First-principles data

Compound	Space group	Theory	Density ρ [g cm⁻³]	Formation energy with respect to competing phases [meV atom⁻¹]	Cohesive energy Ec [eV/atom]
NaInTe2	I4/mcm, #140	r2SCAN+rVV10	5.29	-20	2.93